* initially bare ZrN(100), after adsorbing 28.6 O per nm², 0.84 nm² cell: r2SCAN+rVV10 (remark: a rebuilt layer, which a real surface needn't reach; its electronic state is in doubt; the slab may be too thin) mean Bader charge before the modification (surface Zr bonded to 5 O of the added atoms) 1.99 e, mean Bader charge after the modification (surface Zr bonded to 5 O of the added atoms) 2.60 e, mean length of the intact back bonds to N before the modification (surface Zr bonded to 5 O of the added atoms) 2.251 Å, mean length of the intact back bonds to N after the modification (surface Zr bonded to 5 O of the added atoms) 2.300 Å